First-principles data

With r²SCAN, we obtain for tetragonal HfGeN2O in I4mm, tetragonal a volume of 15.2 Å³/atom.